tetragonal lead tin selenide (PbSn4Se5) (I4/mmm), (100) face, 4.2 Å thick
functional: DFT-r2SCAN
ionization energy: 4.91 eV

trigonal InGa5P3As3 (P31m), (10-10) face, 6.0 Å thick
functional: HSE06@PBE
ionization energy: 5.89 eV

orthorhombic In3PAsSb (Imm2), (100) face, 8.6 Å thick
functional: DFT (LDA)
ionization energy: 4.85 eV

2H-WSSe (P6_3mc), sheet, 3L
functional: PBE+D3(BJ)
remark: doubtful
ionization energy: 3.67 eV